W₃MoS₅Te₃ in Pm, no. 6, Cl-on-S substitution (site 4 of 5), 1 in 10
functional: DFT (PBEsol)
remark: doubtful
net magnetic moment of the simulation cell (spin only): 0.000 μB
largest atomic spin magnetic moment: 0.000 μB